First-principles data

Within r2SCAN+rVV10, TiAlN2(001) [P4/mmm] [rock salt (100)] on a NaHF2(11-20) [R-3m] substrate is found to have a smallest cross-interface atomic separation of 1.02 Å and an interface dipole barrier of 1.33 eV. Ta2C(01-11) [P-3m1] on a PdSe(110) [P4_2/mbc] substrate was studied in r2SCAN+rVV10, where its smallest cross-interface atomic separation equals 2.09 Å and its interface dipole barrier equals -0.58 eV. LaAsTe(101) [Pnma] on a C(111) [Fd-3m] substrate was studied in r2SCAN+rVV10, where its smallest cross-interface atomic separation equals 2.16 Å. Within r2SCAN+rVV10, NiSb2(101) [Pnnm] on a ScPdSb(100) [F-43m] substrate is found to have a smallest cross-interface atomic separation of 2.70 Å and an interface dipole barrier of 0.85 eV.